compound & space group & case & method & share of the equilibrium shape on {11−4} [%] \\
\hline
Ti6GaC5Sb & No. 11 & face: (1 1 -4) & r²SCAN & 38 \\